DFT results

PtP2Br8 (space group C2/m)
functional: r2SCAN+rVV10
m_e*: 0.72 m_e

ordered Ge0.4375Si0.5625 (space group P1)
functional: r²SCAN
m_e*: 0.32 m_e

MgIn2SnO6 (space group R3)
functional: r²SCAN
m_e*: 0.25 m_e

KBa2UO5 (potassium barium uranium oxide) (space group Immm)
functional: r2SCAN+U
m_e*: 2.10 m_e

NaCoNbSe3 (sodium cobalt niobium selenide) (space group P21/m)
functional: r²SCAN
m_e*: 0.66 m_e

LiCrCO7S (space group P21)
functional: r2SCAN+U
m_e*: 1.30 m_e

Ca4Nb2O9 (calcium niobium oxide) (space group P21/c)
functional: r²SCAN
m_e*: 1.60 m_e

K2NaTlAs2 (potassium sodium thallium arsenide) (space group Ibam)
functional: r2SCAN+rVV10
m_e*: 0.65 m_e